First-principles data

triclinic CsRbK2PdPtTe4 in P1, no. 1; HSE06; mh* (harmonic average over directions) 0.543 m0; formation energy referenced to the C2 phases of CsRbK2Pt2Te4 and CsRbK2Pd2Te4 1.775 meV atom⁻¹
tetragonal LiCd2GaS4 in I-42m, no. 121; r2SCAN; mh* (harmonic average over directions) 0.525 m0; polycrystalline shear modulus in the Voigt-Reuss-Hill approximation 19.65 GPa; Young's modulus E in the Hill approximation 52.44 GPa; elastic constant C11 68.81 GPa; elastic constant C12 41.07 GPa; elastic constant C13 46.94 GPa
triclinic Pb10TeSSe8 in P-1, no. 2; LAK (remark: doubtful); mh* (harmonic average over directions) 0.156 m0
trigonal KNa7O4 in P3m1, no. 156; PBEsol (remark: doubtful); mh* (harmonic average over directions) 1.151 m0
orthorhombic Ag2Zn4AlGaSe8 in Amm2, no. 38; HSE06; mh* (harmonic average over directions) 0.378 m0; formation energy referenced to the I-42m phases of AgZn2AlSe4 and AgZn2GaSe4 0.066 meV atom⁻¹
ZnAlPS in R3m; mTASK; mh* (harmonic average over directions) 0.427 m0
Li4YLu3Pt4Ge4 in P-43m; PBEsol; mh* (harmonic average over directions) 0.229 m0; formation energy referenced to the F-43m phases of LiLuPtGe and LiYPtGe 0.174 meV atom⁻¹
monoclinic Ag2TeS3 in Cc, no. 9; LDA (remark: doubtful); mh* (harmonic average over directions) 1.549 m0